{"compound": "RbTl3Te2O6", "space_group": "P321", "method": "hybrid DFT (HSE06)", "enthalpy of formation [eV/atom]": -0.96}
{"compound": "Mn2Cu3Sr4O4S4", "space_group": "Ibam", "method": "DFT (r2SCAN)", "enthalpy of formation [eV/atom]": -1.90}
{"compound": "chalcopyrite copper indium telluride", "method": "r²SCAN+rVV10", "enthalpy of formation [eV/atom]": -0.33, "observed": "formation enthalpy = -107.1 kJ/mol, or -0.2775 eV/atom"}
{"compound": "CaRh4Ge2", "space_group": "P42/mnm", "method": "DFT (r2SCAN)", "enthalpy of formation [eV/atom]": -0.63}
{"compound": "cubic double perovskite TaScBa2O6", "method": "DFT (r2SCAN)", "enthalpy of formation [eV/atom]": -3.51}
{"compound": "BiPt2Ho5", "space_group": "I4/mcm", "method": "r²SCAN+rVV10", "enthalpy of formation [eV/atom]": -1.06}
{"compound": "YCuW2O8", "space_group": "P2/c", "method": "hybrid DFT (HSE06)", "enthalpy of formation [eV/atom]": -2.29}
{"compound": "TaTlO4", "space_group": "P2/c", "method": "r²SCANh", "enthalpy of formation [eV/atom]": -2.16}
{"compound": "ordered Mg0.5Cd0.5Te", "space_group": "P-4m2", "method": "hybrid DFT (HSE06)", "enthalpy of formation [eV/atom]": -0.82}
{"compound": "Sb8Te9", "space_group": "R-3m", "method": "r²SCAN+rVV10", "enthalpy of formation [eV/atom]": -0.12}
{"compound": "Pb4SnS5", "space_group": "R-3m", "method": "DFT (r2SCAN)", "enthalpy of formation [eV/atom]": -0.61}
{"compound": "Cu13Ni3", "space_group": "C2/m", "method": "DFT (r2SCAN)", "enthalpy of formation [eV/atom]": 0.01}
{"compound": "HgLa4Te3", "space_group": "Pm-3m", "method": "r²SCAN+rVV10", "enthalpy of formation [eV/atom]": -1.53}
{"compound": "GeSi2Se6", "space_group": "C2/c", "method": "r²SCAN+rVV10", "enthalpy of formation [eV/atom]": -0.38}
{"compound": "GaAsO4 (gallium arsenate)", "space_group": "C222_1", "method": "hybrid DFT (HSE06)", "enthalpy of formation [eV/atom]": -1.58, "observed": "GaAsO4 (P3121): formation enthalpy = -240.6 kcal/mol (298 K)"}
{"compound": "KCr(SO4)2", "space_group": "C2/m", "method": "r²SCAN+U", "enthalpy of formation [eV/atom]": -1.93, "observed": "KCr(SO4)2 (trigonal): formation enthalpy = -2352 kJ/mol"}